MnAl2SeS3 (space group P1) by DFT-r2SCAN (remark: without LO-TO splitting) -> ω_max(Γ) 436 cm-1
ilmenite potassium metaantimonate by DFT-r2SCAN (remark: without LO-TO splitting) -> ω_max(Γ) 656 cm-1
ZnMnS2 (space group P3m1) by DFT-r2SCAN (remark: without LO-TO splitting) -> ω_max(Γ) 317 cm-1
Fe4O3F5 (space group Cmcm) by r2SCAN+U (remark: without LO-TO splitting) -> ω_max(Γ) 711 cm-1
Li2TeO4 (space group P4122) by DFT-r2SCAN (remark: without LO-TO splitting) -> ω_max(Γ) 787 cm-1
Li2In2GeSe6 (space group Cc) by r2SCAN+rVV10 (remark: without LO-TO splitting) -> ω_max(Γ) 324 cm-1
AgCd2InS4 (space group I-42m) by r2SCAN+rVV10 (remark: without LO-TO splitting) -> ω_max(Γ) 318 cm-1
CaMg2Ga2N4 (space group Cm) by DFT-r2SCAN (remark: without LO-TO splitting) -> ω_max(Γ) 750 cm-1